First-principles data

DFT-r2SCAN run on HgCr5Se8 [C2/m] finished: mean atoms-in-molecules (AIM) charge on Hg = 0.10 e, mean atoms-in-molecules (AIM) charge on Cr = 1.23 e, mean atoms-in-molecules (AIM) charge on Se = -0.78 e
DFT-r2SCAN run on Mg6Ga2N [Fm-3m] finished: interband ε_2 at 3 eV = 17, interband ε_2 at 5 eV = 3.7
DFT-r2SCAN run on AcRh(BO3)2 [R-3] finished: E_f = -2.52 eV atom⁻¹
r2SCAN+rVV10 run on Cu2GeTe4 [I-42m] finished: number of electrons in occupied 3d states per Cu atom = 9.7, occupied Cu 3d band center relative to the Fermi level = -2.81 eV, number of electrons in occupied 4s states per Ge atom = 1.5, occupied Ge 4s band center relative to the Fermi level = -9.27 eV, number of electrons in occupied 4p states per Ge atom = 2.5, number of electrons in occupied 5s states per Te atom = 1.8
DFT-r2SCAN run on HfMn6Al6 [Imm2] finished: elastic stiffness C44 = 84.5 GPa, elastic stiffness C55 = 75.4 GPa, elastic stiffness C66 = 73.0 GPa
DFT-r2SCAN run on scheelite-type CaMoO4 [I41/a] finished: m_h (∥ ab) = 2.2 m₀, c-axis hole effective mass = 17 m₀
DFT-r2SCAN run on AlZrSbO6 [P4_2nm] finished: electron band mass = 0.97 m₀
DFT-r2SCAN run on Sc4PdZnGa2 [R-3m] finished: ρλ figure of merit along the worst transport axis = 21.1 ×10⁻¹⁶ Ω m²
DFT-r2SCAN run on Ti2V2Al [I4/mmm] finished: 450 nm reflectance = 51 %, 550 nm reflectance = 56 %, 633 nm reflectance = 56 %, 650 nm reflectance = 56 %
r2SCAN+rVV10 run on C32H28MnO10 [P-1] finished: effective mass of electrons at an angle of 3° to the crystallographic a axis = 5.7 m₀, effective mass of electrons (5° from the normal to the a–c plane) = 31 m₀
r2SCAN shifted to the HSE06 gap run on Mg5P8 [C2/m] finished: static refractive index n(0) = 3.20, ε_∞ = 10.3, index of refraction at 589 nm = 3.75, birefringence in the long-wavelength limit = 0.230, refractive-index anisotropy at 589 nm = 0.306, E_onset (direct absorption, α = 1/μm) = 2.13 eV
DFT-r2SCAN run on Mg3PtIn [Pmmn] finished: elastic stiffness C11 = 130 GPa, elastic stiffness C12 = 27.7 GPa, elastic stiffness C13 = 67.7 GPa, elastic stiffness C22 = 92.7 GPa, elastic stiffness C23 = 46.5 GPa, elastic stiffness C33 = 100 GPa
DFT-r2SCAN run on Fe3Ni2Pt4 [C2/m] finished: average volume per atom = 13.4 Å3/atom
DFT-HSE06 run on MnI2F2 [Cmmm] finished: computed band gap = 0.00 eV
DFT-r2SCAN run on LaPt3As [P4/nmm] finished: Pt–As nearest-neighbor distance = 2.39 angstrom, La–Pt nearest-neighbor distance = 3.06 angstrom
DFT-r2SCAN run on Sr5(PO4)3Br [P63/m] finished: mean atoms-in-molecules (AIM) charge on Sr = 1.67 e, mean atoms-in-molecules (AIM) charge on P = 3.86 e, mean atoms-in-molecules (AIM) charge on O = -1.60 e, mean atoms-in-molecules (AIM) charge on Br = -0.79 e